Calculated properties

crystal	symmetry	system	theory	calculated largest Eg near the Fermi energy [eV]	calculated highest occupied to lowest unoccupied eigenvalue gap [eV]
trigonal ordered In0.25Ga0.75S	P3m1	-	BLYP+D3(BJ)	1.238	1.238
monoclinic ordered Ga0.5Al0.5B2N3	Cm	lead dopant on an aluminum site, sublattice concentration 1/6	r2SCAN	1.953	0.577